Simulation summary

| Formula | Symmetry | System | Method | E_surf [J/m2] |
|---|---|---|---|---|
| Zr4CN | I41md | (310) facet | DFT-r2SCAN | 1.99 |